Computed values

Within r2SCAN+rVV10, wz-GaN:Be,Sn with 25% Be and 25% Sn as percentages of all cation sites (cell and ions relaxed to zero stress, single Ga₂₄Be₁₂Sn₁₂N₄₈ SQS cell) is found to have a mean Born effective charge of Ga (perpendicular to c) of 2.65 e, a mean Born effective charge of Ga (along c) of 2.75 e, a mean Born effective charge of Be (perpendicular to c) of 1.87 e, a mean Born effective charge of Be (along c) of 1.93 e, a mean Born effective charge of Sn (perpendicular to c) of 3.25 e and a mean Born effective charge of Sn (along c) of 3.69 e.